First-principles data

Compound & Symmetry & Theory & Result \\
\hline
monoclinic NaLi$_{2}$ZnF$_{6}$ (sodium lithium zinc fluoride) & C2/c & r²SCAN & mean Bader basin volume (Na) 7.9 Å³; mean Bader basin volume (Li) 3.1 Å³; mean Bader basin volume (Zn) 7.4 Å³; mean Bader basin volume (F) 15.6 Å³ \\
orthorhombic Cu$_{5}$Au$_{6}$Zn intermetallic & Immm & r²SCAN & mean Bader basin volume (Cu) 11.0 Å³; mean Bader basin volume (Au) 18.4 Å³; mean Bader basin volume (Zn) 10.9 Å³ \\
tetragonal ScFe$_{12}$ intermetallic & I4/mmm & r²SCAN & mean Bader basin volume (Sc) 11.0 Å³; mean Bader basin volume (Fe) 12.9 Å³ \\
Rb2Ba3Cu2Sb2S10 & C2/m & r2SCAN+rVV10 & mean Bader basin volume (Rb) 26.6 Å³; mean Bader basin volume (Ba) 25.8 Å³; mean Bader basin volume (Cu) 13.1 Å³; mean Bader basin volume (Sb) 24.6 Å³; mean Bader basin volume (S) 27.9 Å³ \\
K2GaAsI6 & R3 & r2SCAN+rVV10 & mean Bader basin volume (K) 25.3 Å³; mean Bader basin volume (Ga) 19.9 Å³; mean Bader basin volume (As) 18.9 Å³; mean Bader basin volume (I) 49.9 Å³ \\
orthorhombic Y$_{2}$In$_{3}$Ge (yttrium indium germanide) & Pmm2 & r²SCAN & mean Bader basin volume (Y) 18.2 Å³; mean Bader basin volume (In) 28.3 Å³; mean Bader basin volume (Ge) 26.6 Å³ \\
monoclinic SrSnSi (strontium tin silicide) & C2/m & r²SCAN & mean Bader basin volume (Sr) 21.1 Å³; mean Bader basin volume (Sn) 37.2 Å³; mean Bader basin volume (Si) 28.5 Å³ \\
orthorhombic Sr$_{3}$Ag$_{3}$In$_{8}$ intermetallic & Immm & r²SCAN & mean Bader basin volume (Sr) 20.4 Å³; mean Bader basin volume (Ag) 23.7 Å³; mean Bader basin volume (In) 28.7 Å³ \\
monoclinic Y$_{4}$Zr$_{2}$Sn$_{3}$N$_{3}$ (yttrium zirconium tin nitride) & C2/c & r²SCAN & mean Bader basin volume (Y) 15.3 Å³; mean Bader basin volume (Zr) 15.5 Å³; mean Bader basin volume (Sn) 32.4 Å³; mean Bader basin volume (N) 15.1 Å³ \\
orthorhombic VMn$_{2}$NiP$_{2}$ (vanadium manganese nickel phosphide) & Pmc2$_{1}$ & r²SCAN & mean Bader basin volume (V) 9.9 Å³; mean Bader basin volume (Mn) 10.4 Å³; mean Bader basin volume (Ni) 11.0 Å³; mean Bader basin volume (P) 15.8 Å³ \\
In7GaSn4 & C2/m & r²SCAN & mean Bader basin volume (In) 26.5 Å³; mean Bader basin volume (Ga) 22.8 Å³; mean Bader basin volume (Sn) 30.8 Å³ \\
orthorhombic Ba$_{3}$ScP$_{3}$ (barium scandium phosphide) & Pnma & r2SCAN+rVV10 & mean Bader basin volume (Ba) 29.1 Å³; mean Bader basin volume (Sc) 12.7 Å³; mean Bader basin volume (P) 40.3 Å³ \\
monoclinic K$_{2}$ScF$_{5}$ (potassium scandium fluoride) & C2/m & r²SCAN & mean Bader basin volume (K) 19.0 Å³; mean Bader basin volume (Sc) 8.1 Å³; mean Bader basin volume (F) 15.9 Å³ \\
monoclinic ordered VW$_{2.5}$Mo$_{2.5}$ & C2/m & r²SCAN & mean Bader basin volume (V) 10.4 Å³; mean Bader basin volume (W) 17.2 Å³; mean Bader basin volume (Mo) 15.4 Å³ \\
RbK2VSe4 & I-42m & r2SCAN+rVV10 & mean Bader basin volume (Rb) 28.2 Å³; mean Bader basin volume (K) 22.5 Å³; mean Bader basin volume (V) 10.9 Å³; mean Bader basin volume (Se) 41.7 Å³ \\
Ba4SrCl10 & I4/m & r2SCAN+rVV10 & mean Bader basin volume (Ba) 26.3 Å³; mean Bader basin volume (Sr) 19.2 Å³; mean Bader basin volume (Cl) 32.8 Å³ \\
Au5Sb & P-62m & r²SCAN & mean Bader basin volume (Au) 18.7 Å³; mean Bader basin volume (Sb) 18.9 Å³ \\
orthorhombic CaMgCu intermetallic & Cmcm & r²SCAN & mean Bader basin volume (Ca) 16.3 Å³; mean Bader basin volume (Mg) 12.8 Å³; mean Bader basin volume (Cu) 39.3 Å³ \\
Ba2PuAmO6 & Immm & r2SCAN+U & mean Bader basin volume (Ba) 25.1 Å³; mean Bader basin volume (Pu) 15.4 Å³; mean Bader basin volume (Am) 15.3 Å³; mean Bader basin volume (O) 15.1 Å³ \\
hexagonal BaPd$_{2}$Au$_{3}$ intermetallic & P6/mmm & r²SCAN & mean Bader basin volume (Ba) 24.4 Å³; mean Bader basin volume (Pd) 18.1 Å³; mean Bader basin volume (Au) 21.5 Å³ \\
rhombohedral CaLaMg$_{2}$Au$_{4}$ intermetallic & R-3m & r²SCAN & mean Bader basin volume (Ca) 13.8 Å³; mean Bader basin volume (La) 22.5 Å³; mean Bader basin volume (Mg) 7.2 Å³; mean Bader basin volume (Au) 32.6 Å³ \\
Sc2Te3 & R-3c & r2SCAN+rVV10 & mean Bader basin volume (Sc) 11.8 Å³; mean Bader basin volume (Te) 42.2 Å³ \\
cubic TiRhBi intermetallic & F-43m & r²SCAN & mean Bader basin volume (Ti) 11.8 Å³; mean Bader basin volume (Rh) 22.4 Å³; mean Bader basin volume (Bi) 26.3 Å³ \\
triclinic C$_{8}$H$_{14}$F$_{3}$PS & P-1 & r2SCAN+rVV10 & mean Bader basin volume (C) 9.3 Å³; mean Bader basin volume (H) 6.7 Å³; mean Bader basin volume (P) 7.0 Å³; mean Bader basin volume (S) 35.5 Å³; mean Bader basin volume (F) 15.5 Å³ \\